Simulation summary

Crystal & Case & Functional & Remark & Average length of the stretching bonds [Å] \\
\hline
OH-terminated α-cristobalite SiO2(101) with 4.9 single Si-OH groups per nm² & band of the Hf-Cl stretch of Cl bonded to Hf (one mode per cell) at the reacting site after the step Zr-O-H* + HfCl4 → Zr-O-HfCl3* + HCl (earlier: ZrCl4 binds at O-H and loses Cl as HCl, then H2O replaces the grafted group's Cl with OH, releasing HCl (three times)), cell covering 1.6 square nanometres & rev-vdW-DF2 & the product may have lower forms & 2.398 \\